First-principles data

Formula; Symmetry; Functional; Result
cesium carbide (Cs3C14); C2/m, no. 12; DFT-r2SCAN; "calculated density 4.22 g cm⁻³; E_hull (compound itself excluded from the hull) 58 meV atom⁻¹; atomization energy per atom 6.41 eV/atom; D(E_F) 0.24 per eV per atom"
NaSrCaNF2; P3m1; DFT-r2SCAN; "calculated density 3.59 g cm⁻³; E_hull (compound itself excluded from the hull) 39 meV atom⁻¹; atomization energy per atom 4.31 eV/atom"